{"formula": "ordered CaTe0.5S0.5", "sg": "P63/mmc", "xc": "r²SCAN+rVV10", "formation energy per atom [eV atom⁻¹]": -2.1}